First-principles data

ZrTi3NbN5 [#107], sulfur-on-nitrogen substitution (S_N) (next to 1 Nb and 5 Ti), doped with 10% sulfur | GGA-PBEsol | electronic DOS in a window of about ±0.4 eV centered on the Fermi energy: 0.419 states/eV per atom
Mo2S3Te [Cm], sheet, 2 layers | rev-vdW-DF2 (remark: doubtful) | E_vac − E_CBM: 5.55 eV
In5AlN2Sb4 [#6] | GGA-PBE | volume: 27.2 A^3/atom
SnBiSbTe4 [#160] | HSE03 | calculated Eg^dir: 0.384 eV